Simulation summary

r²SCAN, of the electrons alone, at long wavelengths predicts that CsLuInF$_{7}$ (cesium lutetium indium fluoride) (space group P4mm) has a refractive index n of 1.442 and a double refraction of 0.000.

DFT-r2SCAN gives Cs$_{2}$AgBAs$_{2}$ (space group C2/m) a density of 4.18 g cm⁻³, a signed distance to the hull of all other phases (positive above) of 200 meV per atom and an E$_{coh}$ per atom of 2.95 eV/atom.

DFT-r2SCAN gives B20 RuSi a magnetization M of 0.0 μ_B/atom.

Boltzmann equation in PET-MAD, on a structure that the potential relaxed and DFT didn't predicts that LiBiF$_{4}$ (lithium bismuth fluoride) (space group I4$_{1}$/a) (temperature: 300) has a mean phonon thermal conductivity κ$_{ph}$ at 300 K from the Peierls-Boltzmann equation with a learned interatomic potential of 1.98 W/(m·K), a MLIP-BTE lattice thermal conductivity κ$_{L}$ in the best-conducting direction at 300 K of 2.14 W/(m·K), a phonon thermal conductivity κ$_{ph}$ in the direction where it is lowest, from the Boltzmann equation with an ML potential at 300 K of 1.90 W/(m·K), a MLIP-based Boltzmann-transport lattice thermal conductivity anisotropy (highest/lowest direction) at 300 K of 1.13, an orientation-averaged phonon thermal conductivity at 300 K excluding phonon-isotope scattering (BTE with MLIP force constants) of 1.98 W/(m·K) and a mean relative phonon linewidth at 300 K (BTE, machine-learning potential) of 6.1 %.

DFT-PBEsol gives RbAlSi$_{2}$O$_{6}$ (space group C222$_{1}$) a density of 2.82 g cm⁻³.

PBEsol, of the electrons alone gives BiCuO2 (space group P21/m) a refractive index n of 2.732 and a double refraction of 0.298.

r²SCAN+rVV10, averaged at 300 K gives Ba3Zr2S7 (space group I4/mmm) a mean hole effective mass m$_{h}$* of 1.14 m_e.

Boltzmann equation in PET-MAD, on a structure that the potential relaxed and DFT didn't gives RbBaSb (rubidium barium antimonide) (space group P6$_{3}$/mmc) (temperature: 300) a mean phonon thermal conductivity κ$_{ph}$ at 300 K from the Peierls-Boltzmann equation with a learned interatomic potential of 0.99 W/(m·K), a MLIP-BTE lattice thermal conductivity κ$_{L}$ in the best-conducting direction at 300 K of 1.02 W/(m·K), a phonon thermal conductivity κ$_{ph}$ in the direction where it is lowest, from the Boltzmann equation with an ML potential at 300 K of 0.97 W/(m·K), a MLIP-based Boltzmann-transport lattice thermal conductivity anisotropy (highest/lowest direction) at 300 K of 1.05, an orientation-averaged phonon thermal conductivity at 300 K excluding phonon-isotope scattering (BTE with MLIP force constants) of 0.99 W/(m·K) and a mean relative phonon linewidth at 300 K (BTE, machine-learning potential) of 3.8 %.

DFT-r2SCAN predicts that ThAu$_{2}$Ge$_{2}$ (thorium gold germanide) (space group I4/mmm) has a solar-weighted absorptance of a planar surface of 42 %, a −ε′/ε″ (633 nm) of 0.00, a R at 633 nm of 56 %, a luminous transmittance in daylight (10 nm film) of 19 %, an absolute reflectance anisotropy between polarizations at 633 nm of 8 points and an ω$_{p}$,mid/ω$_{p}$,max (principal values) of 1.

DFT-r2SCAN gives DyIr3B2 (space group P6/mmm, #191) (remark: 4f moments left out) a magnetization M of 0.0 μ_B/atom.

r²SCAN+rVV10 predicts that AsTeCl (space group C2/m) has an electron effective mass m* of 0.30 m_e.

r²SCAN+rVV10 predicts that CsCaI3 (space group I4/mcm) has a V/N of 45 Å3/atom.

DFT-HSE06 gives La2ReO5 (space group I4/m) a calculated minimum vertical gap between the valence and conduction bands of 2.15 eV.

DFT-r2SCAN predicts that HfWC$_{2}$ (hafnium tungsten carbide) (space group P6$_{3}$/mmc) has a density of 14.35 g cm⁻³, an E$_{coh}$ per atom of 8.00 eV/atom and a density of states at the Fermi energy of 0.025 per eV per atom.

DFT-HSE06 gives RbCl$_{3}$ (rubidium chloride) (space group Pnma) a magnetization M of 0.0 μ_B/atom.

r²SCAN+rVV10 predicts that LiSr2CoH6 (space group Fm-3m) has a magnetization M of 0.0 μ_B/atom.